Computed values

Formula; Symmetry; Functional; Theoretical band gap of the nonpolar reference structure [eV]
Sr2MgP2; Cmc21; r²SCAN+rVV10; 0.58
SrTaO2N (strontium tantalum oxynitride); Cc, monoclinic; DFT (r2SCAN); 0.90
ScGaO3; P6_3cm, hexagonal; DFT (r2SCAN); 3.69
MoO2Br2 (molybdenum dibromide dioxide); Cc, monoclinic; r²SCAN+rVV10; 0.92
Bi3Mn2O7; P2_1, monoclinic; r²SCAN+U; 0.42
ZnP2; Pna21; DFT (r2SCAN); 0.79
Mn2TiSnO6; R3, rhombohedral; r²SCAN+U; 2.45
orthorhombic zinc germanium nitride; -; DFT (r2SCAN); 1.63
NiSnO3 (nickel stannate); R3c, rhombohedral; r²SCAN+U; 2.14
La2MgZnSe5; Cmc2_1, orthorhombic; DFT (r2SCAN); 0.54
Ba4OCl6; P63mc; r²SCAN+rVV10; 4.04
Al3CrO6; Pc, monoclinic; r²SCAN+U; 3.20
Li8SiO6 (octalithium silicate); P6_3cm, hexagonal; DFT (r2SCAN); 4.58
PbZrO3 (PZO); Amm2, orthorhombic; DFT (r2SCAN); 2.85
AlSbO4 (aluminum antimonate); Pnc2, orthorhombic; DFT (r2SCAN); 2.45
Mn2(PO4)Cl; Pna2_1, orthorhombic; r²SCAN+U; 4.36
SrAl2O4 (strontium aluminate); C2, monoclinic; DFT (r2SCAN); 4.24
Zn2AlO2N; Cmc2_1, orthorhombic; DFT (r2SCAN); 1.93
Ba3La4O9; R3; DFT (r2SCAN); 3.35
BaInAlF6; P3m1, trigonal; DFT (r2SCAN); 3.57
CaZrO3; R3c; DFT (r2SCAN); 4.47
Sc2AlVO6; R3; r²SCAN+U; 1.65
YAl7N8; Cm, monoclinic; DFT (r2SCAN); 2.98
Bi10Mo3O24; C2, monoclinic; DFT (r2SCAN); 1.39